- Cd₂Hg₄S₃Se₃ (Cm, monoclinic): DFT-PBEsol shear modulus (VRH average) 15.28 GPa, E_Hill 42.01 GPa, Hill-averaged Poisson ratio 0.374